Computed values

We ran r²SCAN on HSE06 geometries on Na_Mg–Na_Mg in rock-salt magnesium monoxide (charge 0, spin 1, about D2h symmetry, nucleus: Mg with 6 O at 2.07 to 2.19 Å, 2.19 Å from the atom with the most spin, mean of 4 alike) (remark: HSE06, which gave the structure, may spread the hole too far) and found that its quadrupole coupling eQVzz/h of ²⁵Mg is 2.94 MHz and its net spin on the atom (in its Voronoi cell) is -0.005 electrons.